With PET-OMat-S (machine-learned potential), we obtain for Co2AgCu2 (R-3m) a bulk modulus of 142 GPa.
With HSE, we obtain for LuSc2AlN4 (I4/mmm) (at 6 GPa) a calculated band gap of 1.2 eV.
With GGA-PBEsol, we obtain for YScAlN3 (I4mm) a formation energy of -1.5 eV/atom.
When unstrained CdS (cubic, F-43m) is measured, the density is 4.82 g/cm³. With GGA-PBEsol, we obtain for cubic cadmium sulfide (F-43m) (+1.5% uniaxial deformation along [001]) a density of 4.825 g/cm³, a mean distance to the nearest neighbour of 2.528 Å, a shortest distance from Cd to its first shell of neighbours of 2.528 Å, a longest distance from Cd to its first shell of neighbours of 2.528 Å and a mean transverse strain of -0.634 %.
Calculations on VSiC2 (P3m1) (on the lattice of MoSiC2) with GGA-PBEsol yield a calculated band gap of 0.0 eV.
Calculations on YSc2InN4 (I-4m2) (-1% uniaxial deformation along [110]) with GGA-PBEsol yield an energy relative to the unstrained cell of 1.291 meV/atom and a uniaxial stress, positive in tension of -3.197 GPa.
Calculations on Li3Fe3PdO8 (R-3m) (-0.8% equibiaxial strain in (0001)) with MACE-MPA-0 (machine-learned potential) yield a volume of 10 Å³/atom.
Calculations on Ga5Al3Se6S2 (P3m1) (+2% biaxial strain in the (0001) plane) with LDA yield a calculated smallest direct gap of 0.455 eV.
With PBE+D3(BJ), we obtain for ordered GaSe0.25S0.75 (P3m1) (-2.4% equibiaxial strain in (0001)) a strain normal to the (0001) plane of 1.183 %.
Calculations on Ga5Al2P2As5 (R3m) with LDA yield a volume of 22 Å³/atom.
With GGA-PBEsol, we obtain for magnetite (iron(II,III) oxide) (Fd-3m) (+0.8% equibiaxial strain in (001)) (remark: doubtful) a density of states within about 0.4 eV of the Fermi level of 0.452 states/eV per atom.
With GGA-PBE, we obtain for CuCo2AlO4 (C2/m) a density of states within about 0.2 eV of the Fermi level of 0.344 states/eV per atom.
Calculations on InGa2PAs2 (P3m1) with GGA-PBE yield a volume of 25 Å³/atom.
Calculations on Mg3ZnS3Se (Pmm2) (-3% (001) biaxial strain, out-of-plane dimension fixed) with WC yield a mean electron effective mass of 0.22 m_e.
With MACE-MPA-0 (machine-learned potential), we obtain for MnPtAgPb (F-43m) a lowest optical phonon at the zone centre (negative if imaginary) of 68.81 cm⁻¹.
With LAK, we obtain for Nb6NiZn (Pm-3) a density of states within about 0.2 eV of the Fermi level of 1.329 states/eV per atom.
With GGA-PBEsol, we obtain for antifluorite lithium telluride (Fm-3m) (-1.5% uniaxial deformation along [001]) (remark: without LO-TO splitting) a highest zone-center phonon frequency of 317 cm-1.
Calculations on ordered Na0.5Li0.5H (P4/mmm) with PET-OMAD-S+D3(BJ) (machine-learned potential) yield a volume of 10 Å³/atom.
Calculations on AuAgMg2 (Fm-3m) with GGA-PBEsol yield a bulk modulus of 84 GPa.
With PBE+U, we obtain for Li3TlCr2F12 (P-3) a formation energy of -2.9 eV/atom.
With r²SCAN, we obtain for Ti2Si3C5 (P3m1) (at 4 GPa) a hole mass (harmonic mean over directions) of 1.469 m_e.
With RPBE, we obtain for LaBiFe2O6 (R3) a net magnetic moment of 0.0 μB/atom.
Calculations on dhcp cobalt with EAM (force field) yield a lowest optical phonon at the zone centre (negative if imaginary) of 91.33 cm⁻¹.
Calculations on KThCuS3 (Cmcm) with r²SCAN+D4+SOC (remark: doubtful) yield a hole mass (harmonic mean over directions) of 1.135 m_e.